LaZn$_{2}$Al$_{2}$ (#139) was studied in DFT (r2SCAN), where its number of electrons in occupied 3p states per Al atom equals 2.6 and its occupied Al 3p band center relative to the Fermi level equals -2.94 eV.

Within r2SCAN+rVV10 shifted to the HSE06 gap, CsYPuI$_{6}$ (#149) is found to have a refractive index extrapolated to infinite wavelength of 2.01, an electronic part of the relative permittivity (ε$_{el}$) of 4.06, a refractive index n (λ = 589 nm) of 2.33, a Δn(λ → ∞) of 0.196, an optical birefringence at 589 nm of 0.540 and a direct absorption onset at α = 1 μm⁻¹ of 1.50 eV.

Li$_{6}$CdI$_{8}$ (#225) was studied in r2SCAN+rVV10 shifted to the HSE06 gap, where its direct absorption onset at α = 10 μm⁻¹ equals 4.82 eV, its absorption coefficient at 589 nm from direct transitions equals 0.00 per μm and its ideal solar cell efficiency for a 0.5 μm thick absorber with direct absorption only equals 1.6 %.

ScPd$_{6}$Sb$_{2}$ (#12) was studied in DFT (r2SCAN), where its avg. Bader vol. (Sc) equals 10.2 Å3, its avg. Bader vol. (Pd) equals 17.2 Å3 and its avg. Bader vol. (Sb) equals 19.0 Å3.